* monoclinic SnAg2SbBi2 (space group Cm): DFT-HSE06 bulk elastic modulus 60 GPa
* hexagonal Ni2SnSb (space group P-6m2): PET-OMat-S (machine-learned potential) lowest zone-centre optic mode frequency (negative when imaginary) 129.9 cm-1
* monoclinic NiAgCu2 (space group P2/m), -1% biaxial strain in the (100) plane: HSE12s computed bandgap 0.00 eV
* Pb2AlNbO6 (space group Fm-3m), -1.2% uniaxial strain along [110]: DFT-PBEsol computed minimum direct band gap 2.559 eV